Calculated properties

Compound; Symmetry; System; Method; Remark; Result
Zr5Cu2Al; I4/mmm; -; SCAN+rVV10; -; density of states within about 0.2 eV of the Fermi energy 0.770 states/eV per atom
Ti₂Au₂C; R-3m, No. 166; -; DFT-HSE06; -; "density of states within about 0.2 eV of the Fermi energy 0.289 states/eV per atom; G_VRH 70.30 GPa; E_Hill 183.4 GPa; c11 261.9 GPa; c12 99.71 GPa; c13 105.0 GPa"
Mg₂Cu; P-3m1, No. 164; -; DFT-r2SCAN; -; density of states within about 0.2 eV of the Fermi energy 0.336 states/eV per atom
Hf3CoNi2Si3; P3m1; -; DFT-r2SCAN; -; density of states within about 0.2 eV of the Fermi energy 0.522 states/eV per atom
TaW₃Ni₂; Cmmm, No. 65; -; DFT-PBEsol; -; "density of states within about 0.2 eV of the Fermi energy 0.665 states/eV per atom; G_VRH 100.7 GPa; E_Hill 269.0 GPa; polycrystalline Poisson's ratio ν (Hill average) 0.336; longitudinal wave speed c_L in a polycrystal 4.960 km s⁻¹; polycrystalline transverse sound velocity 2.467 km s⁻¹"
Pb2CuO2ClBr; I4mm; -; PBEsol+D3(BJ); -; density of states within about 0.2 eV of the Fermi energy 0.164 states/eV per atom
TiPt2Al5; I4/mmm; +1.2% uniaxial strain along [100]; r2SCAN+SOC; -; density of states within about 0.2 eV of the Fermi energy 0.284 states/eV per atom
Zr₂GeAs₃; P-4m2, No. 115; -; DFT-PBEsol; -; "density of states within about 0.2 eV of the Fermi energy 0.324 states/eV per atom; G_VRH 53.89 GPa; E_Hill 140.7 GPa; c11 201.8 GPa; c12 91.43 GPa; c13 65.67 GPa"
Li₃In₂; R-3m, No. 166; +1% biaxial strain in the (0001) plane; LAK; -; density of states within about 0.2 eV of the Fermi energy 0.196 states/eV per atom
GdPd₂Si₂; I4/mmm, No. 139; -4.5% uniaxial strain along [001]; DFT-HSE06; -; "density of states within about 0.2 eV of the Fermi energy 0.321 states/eV per atom; near-E_F spin polarization -1.35 %; max. atomic spin moment m_s 7.105 μB"
Ca₃ZnO; Pm-3m, No. 221; -; DFT-HSE06; -; "density of states within about 0.2 eV of the Fermi energy 0.440 states/eV per atom; c44 46.89 GPa"
Hg₃SnSe₂Te₂; P4/mmm, No. 123; -; DFT-PBEsol; -; density of states within about 0.2 eV of the Fermi energy 0.400 states/eV per atom
VZrS₂Se₂; P-3m1, No. 164; at 1 GPa; DFT (LDA); doubtful: the average over energy may be far from the value at the Fermi level itself, and can even change the other way; "density of states within about 0.2 eV of the Fermi energy 0.415 states/eV per atom; near-E_F spin polarization 19.06 %"
Ti₂Cu₃; P4/nmm, No. 129; -; SOGGA; -; "density of states within about 0.2 eV of the Fermi energy 0.484 states/eV per atom; near-E_F spin polarization -5.54 %; max. atomic spin moment m_s 0.242 μB"
RhCu₃; I4/mmm, No. 139; +1.2% shear strain between [100] and [001]; DFT (LDA); -; "density of states within about 0.2 eV of the Fermi energy 0.674 states/eV per atom; ⟨v_F⟩ 2.227 10⁵ m/s"
Ca₃Cu₂O₅; Immm, No. 71; -0.5% biaxial strain in the (010) plane; DFT-r2SCAN; -; "density of states within about 0.2 eV of the Fermi energy 0.219 states/eV per atom; strain energy per atom 0.588 meV per atom; average in-plane stress (σ_xx + σ_yy)/2 (tensile > 0) -1.209 GPa"
Cr₇Al; I4/mmm, No. 139; -; DFT-PBEsol; -; "density of states within about 0.2 eV of the Fermi energy 0.760 states/eV per atom; G_VRH 116.1 GPa; E_Hill 301.6 GPa; c11 405.7 GPa; c12 177.8 GPa; c13 173.4 GPa"
Mo3Ir4Co; Cmm2; -; DFT-r2SCAN; -; "density of states within about 0.2 eV of the Fermi energy 0.978 states/eV per atom; G_VRH 136.7 GPa; E_Hill 357.7 GPa; polycrystalline Poisson's ratio ν (Hill average) 0.308; longitudinal wave speed c_L in a polycrystal 5.515 km s⁻¹; polycrystalline transverse sound velocity 2.903 km s⁻¹"
TiCo₄Ge₃; I4/mmm, No. 139; -; mBEEF; -; "density of states within about 0.2 eV of the Fermi energy 0.260 states/eV per atom; near-E_F spin polarization 71.76 %; max. atomic spin moment m_s 1.036 μB"
Ti₅Si; P-62m, No. 189; at 5 GPa; AM05; -; density of states within about 0.2 eV of the Fermi energy 1.072 states/eV per atom
Hf₂RhCu₃Al₂; P3m1, No. 156; -; DFT-PBEsol; -; density of states within about 0.2 eV of the Fermi energy 0.503 states/eV per atom
Sc₃RuIr₂Al₃; P-62m, No. 189; -3.6% uniaxial strain along [0001], other dimensions held; LAK; -; density of states within about 0.2 eV of the Fermi energy 0.725 states/eV per atom
Y2WMoGe2C; Cm; -1.5% uniaxial strain along [001]; DFT-PBEsol; doubtful: the average over energy may be far from the value at the Fermi level itself, and can even change the other way; density of states within about 0.2 eV of the Fermi energy 0.272 states/eV per atom
Sc₅Ag₄Al; P4/mmm, No. 123; +1.5% biaxial strain in the (100) plane; DFT (LDA); -; "density of states within about 0.2 eV of the Fermi energy 0.785 states/eV per atom; strain energy per atom 1.977 meV per atom; average in-plane stress (σ_xx + σ_yy)/2 (tensile > 0) 1.209 GPa"